the gas-phase dissociative ionization e⁻ + BH2(OMe) → BH(OMe) + H⁺ + 2 e⁻; r2SCAN-D4//ωB97X-D3(BJ) (remark: not checked against measurements); E_th (thermochemical, 0 K): 17.83 eV
ReI2⁻ + I dissociation channel of electron attachment to an isolated ReI3 molecule; ωB97M-V//ωB97X-D3(BJ) (remark: not checked against measurements); E_th (thermochemical, 0 K): -0.57 eV
gas-phase dissociative ionization e⁻ + IrCp(NH3) → IrCp⁺ + NH3 + 2 e⁻; ωB97M-V//ωB97X-D3(BJ) (remark: not checked against measurements); E_th (thermochemical, 0 K): 7.97 eV
electron-induced loss of a singly charged chlorine cation from gas-phase AsHCl2 leaving neutral AsHCl and 2 free electrons; ωB97M-V//ωB97X-D3(BJ) (remark: not checked against measurements); E_th (thermochemical, 0 K): 16.14 eV